DFT results

| crystal | case | theory | remark | result |
|---|---|---|---|---|
| clean AlN(10-10) surface | ordered monolayer of the thiol C10H5F17S (R-SH → RS* + H*, R = 1H,1H,2H,2H-perfluorodecyl, H* on a surface anion) | rev-vdW-DF2 | not checked against measurements; a small difference, which magnifies errors; at one density or more, a packing with broken molecules is lower, so the layer may not last | grafting energy per additional molecule between grafting densities of 2.16 and 2.59 nm⁻² (negative = favourable) -2.9 eV; grafting energy per additional molecule between grafting densities of 2.59 and 3.24 nm⁻² (negative = favourable) -4.2 eV |
| bare Ta(110) substrate | ordered monolayer of the thiol C6HF5S (R-SH → RS* + ½ H2, R = pentafluorophenyl) | optB88-vdW on rev-vdW-DF2 geometries | not checked against measurements; a small difference, which magnifies errors; at one density or more, a packing with broken molecules is lower, so the layer may not last | grafting energy per additional molecule between grafting densities of 3.72 and 4.35 nm⁻² (negative = favourable) -3.2 eV |